θ-CuAl2, vanadium atom occupying a copper lattice site, 25% V by GGA-PBEsol → D(E) averaged from about 0.4 eV below to about 0.4 eV above EF 0.519 states/eV per atom
AuCaSb, slab model of the (10-10) surface, about 8 Å thick, with Ag for the outermost Au by HSE → computed minimum direct energy gap 0.508 eV
La3Rh2Ga3 (P-62m) by GGA-PBEsol → D(E) averaged from about 0.4 eV below to about 0.4 eV above EF 0.788 states/eV per atom, frequency of the highest optical mode at Γ in the computed cell 178.6 cm-1
Ga2Se2Te (I41md), Ge substituting for Se, 1 in 16 by HSE (remark: doubtful: it includes the strain energy of another functional's geometry) → substitutional energy 2.38 eV
rhombohedral Ag5Pt3 (No. 166), copper atom occupying a silver lattice site (CuAg) (site 1 of 3), 1 in 20 by r²SCAN → a-axis lattice constant 5.632 Å, c-axis length 14.10 Å, mean distance between the dopant and its 12 nearest neighbours 2.795 Å, relative variation of the volume per atom -0.954 %
TiTa2W8 (C2/m) by GGA-PBEsol → V/N 15.9 Å³ per atom
orthorhombic Al2B4N3P3 (No. 21), neutral phosphorus vacancy (VP) (next to 4 B), 48-atom cell, from the pure elements by revTPSS (remark: doubtful: it includes the strain energy of another functional's geometry) → formation enthalpy 2.39 eV
monoclinic Al3In3P5Sb (No. 6), ruthenium atom occupying an indium lattice site (RuIn) (next to 4 P), 1 in 6 by r²SCAN → substitutional energy 1.84 eV
tetragonal RuAsO4 (No. 109), sulfur atom occupying an oxygen lattice site (SO) (next to 2 As and 1 Ru), 1 in 16 by GGA-PBEsol (remark: doubtful: the cell isn't fully relaxed) → D(E) averaged from about 0.4 eV below to about 0.4 eV above EF 0.402 states/eV per atom
Hf4AuGeN2 (P-6m2), (11-20) surface, 8.0 Å film by HSE (remark: doubtful: it includes the strain energy of another functional's geometry) → E_surf 1.85 J/m²
Ba8AuN2 (P-1) by GGA-PBEsol → a-axis lattice constant 7.293 Å, b 9.225 Å, c-axis length 9.228 Å
Ti2PS2 (R-3m), V substituting for Ti, 1 in 14 by r2SCAN+D3(BJ) → a-axis lattice constant 3.434 Å, c-axis length 25.68 Å, mean distance between the dopant and its 6 nearest neighbours 2.439 Å, relative variation of the volume per atom -0.063 %